Computed values

Formula  System  Functional  Remark  Result
adlayer of Me-amd on Al/Cu-terminated θ-CuAl2(101)  1.88 nm² cell, Me-amd: N,N'-dimethylacetamidinate  r2SCAN+rVV10//rev-vdW-DF2  not checked against measurements; the surface itself rearranges  average formation energy per adsorbate at a coverage of 1.6 nm⁻², relative to gas-phase CH₄, NH₃ and H₂ 3.42 eV; average formation energy per adsorbate at a coverage of 3.7 nm⁻², relative to gas-phase CH₄, NH₃ and H₂ 3.67 eV; average formation energy per adsorbate at a coverage of 4.3 nm⁻², relative to gas-phase CH₄, NH₃ and H₂ 3.85 eV
adsorbed hydrogen atoms on the Al-terminated D0₂₃-ZrAl₃(110) surface  slab area 1.47 × 10⁻¹⁴ cm² per cell  optB88-vdW//rev-vdW-DF2  not checked against measurements; lies above a mixture of thinner and denser layers in rev-vdW-DF2  average formation energy per adsorbed species at 10.2 per square nanometre, relative to H₂ in the gas phase -0.14 eV; average formation energy per adsorbed species at 14.3 per square nanometre, relative to H₂ in the gas phase -0.09 eV; average formation energy per adsorbed species at 16.3 per square nanometre, relative to H₂ in the gas phase -0.08 eV
NH₂/RuAl(110), Al/Ru-terminated surface  slab area 1.01 × 10⁻¹⁴ cm² per cell  RPBE//rev-vdW-DF2  not checked against measurements  mean energy of formation per adsorbate from NH₃(g) and H₂(g) at 13.8 per nm² 0.51 eV
an adlayer of EtCp on Ir(100)  1.86 nm² cell  rev-vdW-DF2  not checked against measurements; a forced packing, past saturation  mean energy of formation per adsorbate from CH₄(g) and H₂(g) at 3.2 per nm² 4.80 eV; mean energy of formation per adsorbate from CH₄(g) and H₂(g) at 3.8 per nm² 5.32 eV